Formula & Symmetry & System & Method & Remark & Result \\
\hline
ordered Al$_{0.5}$Ga$_{0.5}$Te & Cm & - & r2SCAN+D3(BJ) & - & bulk modulus 25 GPa \\
Sc3As2S & P-3m1 & (10-10) surface, 9.8 Å film & GGA-PBEsol & - & work function 3.8 eV \\
Cu3AsS4 & P-43m & Au substituting for As, 1 in 4 & HSE & - & density of states within about 0.4 eV of the Fermi level 0.304 states/eV per atom \\
AlInSc & - & (11-20)-oriented film, ca. 14 Å thick, outermost aluminum exchanged for gallium & N12 & - & density of states within about 0.2 eV of the Fermi level 0.547 states/eV per atom \\
monoclinic CoPb$_{2}$TeO$_{6}$ & C2/m & - & r2SCAN+rVV10 & - & calculated widest gap near the Fermi level 1.331 eV; calculated gap between filled and empty levels 1.331 eV \\
Ga$_{2}$Sc$_{2}$GeO$_{8}$ & C2/m & - & HSE & - & lattice constant a 11.44 Å; lattice constant b 3.005 Å; lattice constant c 9.881 Å \\
CaSr$_{2}$O$_{3}$ & Fddd & - & MACE-MPA-0 (machine-learned potential) & - & formation energy -2.9 eV per atom \\
Al$_{2}$Th$_{2}$C$_{3}$ & Pnnm & Zr$_\text{Th}$, sublattice concentration 1/8 & r²SCAN & - & substitution energy 0.5 eV \\
Zr$_{3}$Y$_{4}$O$_{12}$ & P-1 & S$_\text{O}$ (site 1 of 6), sublattice concentration 1/24 & HSE & - & calculated widest gap near the Fermi level 4.997 eV; calculated gap between filled and empty levels 4.997 eV \\
wurtz-stannite ZnCu$_{2}$SiS$_{4}$ & - & Hg$_\text{Cu}$, sublattice concentration 1/8 & r²SCAN & - & lattice constant a 7.284 Å; lattice constant b 6.570 Å; lattice constant c 6.177 Å; change in volume per atom 3.113 % \\
RhAuSn2 & P-3m1 & (11-20) surface, 10.4 Å film & r2SCAN+rVV10 & - & density of states within about 0.2 eV of the Fermi level 0.457 states/eV per atom \\
RhIrMn$_{3}$Se$_{8}$ & Cm & - & MACE-MPA-0 (machine-learned potential) & not the ground state & bulk modulus 40 GPa \\
PtCo2NiGe4 & Pm & - & r²SCAN & - & density of states within about 0.4 eV of the Fermi level 0.338 states/eV per atom; energy of mixing from PtNi3Ge4 and PtCo3Ge4 in the Pm structure -2.964 meV/atom \\
cubic Laves phase Cr$_{2}$Ta & - & Cd$_\text{Cr}$, sublattice concentration 1/16 & MS-PBEl & - & substitution energy 2.0 eV \\
Zr$_{2}$Hf$_{2}$N$_{3}$ & Cm & O$_\text{N}$ (site 3 of 6), sublattice concentration 1/18 & HSE & doubtful: this method may have relaxed the cell to another structure than the given one & density of states within about 0.4 eV of the Fermi level 0.341 states/eV per atom \\
Ti$_{6}$HfSiC$_{4}$ & P-6m2 & Zr$_\text{Ti}$ (site 2 of 3), sublattice concentration 1/24 & HSE & - & density of states within about 0.4 eV of the Fermi level 0.316 states/eV per atom \\
PtSrH$_{4}$ & Immm & neutral Cu$_\text{i}$, simulation box of 36 atoms & r²SCAN & - & largest shift of a host atom 0.750 Å \\
Sr$_{2}$P & R-3m & (10-11) slab, 11.2 Å slab & BLYP & - & density of states within about 0.2 eV of the Fermi level 0.515 states/eV per atom \\
BiSb$_{5}$Se$_{9}$ & P31m & - & N12-SX & doubtful: it includes the strain energy of another functional's geometry & energy of mixing from Bi2Se3 and Sb2Se3 in the P-3m1 structure -0.974 meV/atom \\
Sn$_{4}$IrCo$_{3}$Mg$_{4}$ & I-42m & - & MACE-MPA-0 (machine-learned potential) & - & formation energy -0.2 eV per atom \\
MgPt5Pd2 & I4/mmm & (100) surface, 5.8 Å film & r²SCAN & - & mean distance to the nearest neighbour 2.714 Å; distance between the film's outermost nuclei 4.096 Å; shortest distance between two atoms 2.669 Å \\
Y6ScGaN8 & R-3m & S substituting for N (site 2 of 4), 1 in 24 & PET-OMat-S (machine-learned potential) & - & substitution energy 0.1 eV \\
Ba3Fe2AlO9 & P-3m1 & Sr substituting for Ba (site 2 of 2), 1 in 9 & HSE & doubtful: it includes the strain energy of another functional's geometry & substitution energy -1.0 eV \\
ordered W$_{0.5}$Mo$_{0.5}$Se$_{0.5}$Te$_{1.5}$ & - & Bi$_\text{Te}$ (site 1 of 3) in a sheet, sublattice concentration 1/18 & revTPSS & doubtful & work function 5.1 eV \\
BaAuAl2Ge & I4mm & (100) surface, 8.9 Å film & GGA-PBEsol & doubtful & density of states within about 0.2 eV of the Fermi level 0.550 states/eV per atom \\
Ta$_{7}$YSe$_{4}$ & Amm2 & middle impurity pair & DFT-LDA & - & density of states within about 0.4 eV of the Fermi level 0.620 states/eV per atom \\
stannite SnZnCu$_{2}$S$_{4}$ & - & - & vdW-DF-cx & - & calculated gap between filled and empty levels 0.053 eV \\
Al$_{2}$MgO$_{4}$ spinel & - & - & DFT-LDA & - & calculated widest gap near the Fermi level 5.611 eV; calculated gap between filled and empty levels 5.611 eV \\
GaLa$_{3}$O & P4/mmm & - & GGA-PBEsol & - & density of states within about 0.4 eV of the Fermi level 0.878 states/eV per atom \\
SnHgMg2S3Te & Imm2 & - & DFT-LDA & doubtful: it includes the strain energy of another functional's geometry & formation energy -0.8 eV per atom \\
MnCu3Al6 & P3m1 & (11-20) surface, 4.1 Å film & HSE12s & - & calculated band gap 0.0 eV \\
AlSc$_{4}$As$_{3}$Se$_{3}$ & Pmm2 & - & r²SCAN & - & electron effective mass 1.40 electron masses \\